{"formula": "3R-MoSe₂", "case": "sheet, 1L nanosheet", "xc": "rVV10", "ionization potential [eV]": 5.45}
{"formula": "monoclinic CdMnTe₂", "sg": "Cm", "xc": "DFT (LDA)", "largest spin moment on one atom [μB]": 4.451}
{"formula": "MnIrB4", "sg": "Pmm2", "case": "(110) surface, 9.7 Å film", "xc": "DFT-PBE", "remark": "doubtful", "mean distance to the nearest neighbour [Å]": 1.859, "distance between the film's outermost nuclei [Å]": 7.986, "shortest distance between two atoms [Å]": 1.673}
{"formula": "monoclinic ZrTi₂GeO₈", "sg": "Pm", "xc": "PBE+U", "remark": "doubtful", "hole mass (harmonic mean over directions) [m_e]": 4.359}
{"formula": "monoclinic CdZn₂O₃", "sg": "P2₁", "case": "gallium-for-zinc substitution (site 2 of 2), 1-in-8 replacement", "xc": "DFT (r2SCAN)", "lattice constant a [Å]": 3.318, "lattice constant b [Å]": 5.329, "lattice constant c [Å]": 9.097, "mean distance from the doped site to its 4 nearest neighbours [Å]": 1.883, "change in volume per atom [%]": 0.397}
{"formula": "trigonal ordered In₀.₅Ga₀.₅N", "sg": "P3m1", "case": "(11-20) slab, film thickness 10.1 Å", "xc": "DFT-PBEsol", "surface energy [J/m²]": 1.37}
{"formula": "TiWTe₃S", "case": "sheet", "xc": "DFT (r2SCAN)", "density of states within about 0.4 eV of the Fermi level [states/eV per atom]": 0.457}
{"formula": "B20 AlPt", "sg": "P213", "case": "neutral Pt vacancy, 32-atom cell", "xc": "DFT (r2SCAN)", "mean outward shift of the defect site's first shell of neighbours [Å]": -0.034, "largest shift of a host atom [Å]": 0.095}